DFT results

## TaVN2 (P-6)
DFT-PBEsol results
mean density of states in a window of roughly ±0.4 eV centred on EF: 0.293 states/eV per atom
Voigt–Reuss–Hill shear modulus: 181.2 GPa
VRH-averaged elastic modulus E: 456.9 GPa
single-crystal elastic constant C11: 536.6 GPa
single-crystal elastic constant C12: 233.2 GPa
single-crystal elastic constant C13: 160.8 GPa

## rhombohedral AgNO3 (R-3c, rhombohedral)
DD-RSH-CAM results
calculated minimum direct energy gap: 6.499 eV

## Cd3In3Bi3SeS2 (Cm)
DFT-PBEsol results
min. optical phonon freq. at Γ (imag. as negative): 26.31 cm-1

## rhombohedral In4Te3 (R-3m, rhombohedral)
DFT-HSE06 results
mean density of states in a window of roughly ±0.2 eV centred on EF: 0.408 states/eV per atom

## SnSi2O6 (C2)
DFT (LDA) results
one-third of the trace of the high-frequency dielectric tensor: 2.786
polarization-averaged long-wavelength refractive index: 1.669

## orthorhombic Ba3SSe2 (Immm, orthorhombic)
DFT-PBEsol results
atomic volume: 34.0 Å3/atom

## tetragonal Nb2W (I4/mmm, tetragonal)
DFT (LDA) results
atomic volume: 16.4 Å3/atom

## monoclinic Cd2HgMgS4 (Pm, monoclinic), +2.4% uniaxial strain along [001], other dimensions held
DFT-r2SCAN results
remark: without LO-TO splitting
ω_max(Γ): 321 cm-1

## tetragonal Cu3Zn5 (P4/mmm, tetragonal)
DFT-PBEsol results
mean density of states in a window of roughly ±0.2 eV centred on EF: 0.227 states/eV per atom
Voigt–Reuss–Hill shear modulus: 34.50 GPa
VRH-averaged elastic modulus E: 94.72 GPa
single-crystal elastic constant C11: 142.8 GPa
single-crystal elastic constant C12: 113.9 GPa
single-crystal elastic constant C13: 119.8 GPa

## tetragonal K2SnSrTe4 (I-42m, tetragonal)
DFT-HSE06 results
atomic volume: 37.4 Å3/atom

## trigonal H6LiRuTl (P312, trigonal)
PET-OMat-S (machine-learned potential) results
formation enthalpy: 0.01 eV per atom

## monoclinic CaI4Li2 (C2/m, monoclinic)
DFT-PBEsol results
me*: 0.73 mₑ